Computed values

With PBEsol, we obtain for YbAl₂Ge₂(0001) surface (space group No. 164) (slab thickness = 20.2 Å) (remark: doubtful) a mean density of states in a window of roughly ±0.2 eV centred on EF of 1.298 states/eV per atom.
Calculations on a (101) film of FeAu4 (about 8 Å thick ({551} on the underlying cubic axes), with Cu for the outermost Au) with HSE06 yield a calculated Eg of 0.00 eV.